Computed values

Q: What does r2SCAN+rVV10 give for C12H9CdCl2N3 in P-1, triclinic?
A: The nearest neighbours (N–H) is 1.03 Å, the nearest neighbours (C–H) is 1.08 Å, the nearest neighbours (C–N) is 1.33 Å, the nearest neighbours (H–Cl) is 2.20 Å, the nearest neighbours (Cd–N) is 2.30 Å and the nearest neighbours (Cd–Cl) is 2.49 Å.

Q: What does r2SCAN give for YPt2ZnGa2 in P-3m1?
A: The nearest neighbours (Pt–Ga) is 2.49 Å, the nearest neighbours (Zn–Ga) is 2.83 Å and the nearest neighbours (Y–Pt) is 3.14 Å.